Calculated properties

Crystal & Symmetry & Theory & Bulk modulus [GPa] \\
\hline
orthorhombic Ga$_3$O$_3$N & No. 46 & r²SCAN & 211 \\
monoclinic Hg$_3$Te$_2$Se & No. 9 & r²SCAN+rVV10 & 46 \\
monoclinic C$_3$AsN$_3$F$_8$ & No. 15 & r²SCAN+rVV10 & 13 \\
rhombohedral K$_2$Zr(BO$_3$)$_2$ & No. 166 & r²SCAN & 78 \\
orthorhombic Ni$_3$CuGa & No. 62 & r²SCAN & 197 \\
rhombohedral V$_7$Mo & No. 166 & r²SCAN & 166 \\
cubic VW$_3$ & No. 225 & r²SCAN & 291 \\
cubic La$_{12}$Ni$_6$Hg & No. 204 & r²SCAN+rVV10 & 43 \\